DFT results

HSE06 + SOC gives free holes in HfZrTiPd4As4 (Pm, #6) a S (600 K, doping 1e+18 cm⁻³) of 6 μV K⁻¹, a S (600 K, doping 1e+19 cm⁻³) of 7 μV K⁻¹, a S (600 K, doping 1e+20 cm⁻³) of 14 μV K⁻¹ and a S (600 K, doping 1e+21 cm⁻³) of 43 μV K⁻¹.
HSE06 + SOC gives holes in Ca4ZnO5 (I4) a S (600 K, doping 1e+18 cm⁻³) of 843 μV K⁻¹, a S (600 K, doping 1e+19 cm⁻³) of 645 μV K⁻¹, a S (600 K, doping 1e+20 cm⁻³) of 447 μV K⁻¹ and a S (600 K, doping 1e+21 cm⁻³) of 247 μV K⁻¹.
HSE06 + SOC gives free holes in selenium dioxide (SeO2) (P42/mbc, #135) a S (600 K, doping 1e+18 cm⁻³) of 716 μV K⁻¹, a S (600 K, doping 1e+19 cm⁻³) of 518 μV K⁻¹, a S (600 K, doping 1e+20 cm⁻³) of 322 μV K⁻¹ and a S (600 K, doping 1e+21 cm⁻³) of 147 μV K⁻¹.
r²SCAN + SOC gives free holes in strontium antimonide SrSb2 (P21/m, #11) (remark: The undoped crystal's own electrons and holes change the coefficient by 10 μV/K or more up to 10¹⁹ per cm³ at 300 K, up to 10²⁰ at 600 K and up to 10²⁰ at 900 K, and the second set's often at heavier doping and lower temperature too. Those values, of which some even have their sign reversed, hang on the gap, and on giving electrons and holes the same relaxation time. r2SCAN usually makes a gap too narrow. HSE06 gives these bands a gap of 0.07 eV) a S (600 K, doping 1e+18 cm⁻³) of -35 μV K⁻¹, a S (600 K, doping 1e+19 cm⁻³) of -13 μV K⁻¹, a S (600 K, doping 1e+20 cm⁻³) of 107 μV K⁻¹ and a S (600 K, doping 1e+21 cm⁻³) of 48 μV K⁻¹.